First-principles data

hexagonal Eu₃Ge₅ (#189) by r2SCAN+rVV10 => formation energy -0.7 eV per atom